Simulation summary

| Formula | System | Theory | Remark | O 1s binding energy shift without final-state effects, relative to the O average in the defect-free film [eV] | Initial-state chemical shift of the O 1s XPS binding energy from the same atom's defect-free value [eV] |
|---|---|---|---|---|---|
| amorphous InGaZnO$_{4}$ | O atom (neighbours Ga at 1.85 Å (which has 4 O), Zn at 2.00 Å (4 O), In at 2.09 Å (6 O), Zn at 2.14 Å (5 O); 2.42 Å from the defect) at interstitial H (charge -1; as H on metal; nearest metals Zn at 1.6 Å, Zn at 1.7 Å, Ga at 2.5 Å, Ga at 2.8 Å and In at 3.5 Å) | DFT-r2SCAN | not checked against measurements; a learned potential made the glass; usually not the lowest form at this charge; includes a lasting rearrangement of the glass; without the cell's charged background, about 0.2 eV higher per unit of positive charge; with the core hole its sign may differ | -0.14 | -0.89 |